Calculated properties

r2SCAN gives Ge diffusion in bulk fcc Ir (remark: this method missed its lab check) an energy of substitutional Ge above the most favourable Ge configuration there of 0.00 eV and a ΔE(Ge_Ir–V_Ir) vs. the lowest-energy Ge configuration there of 1.32 eV.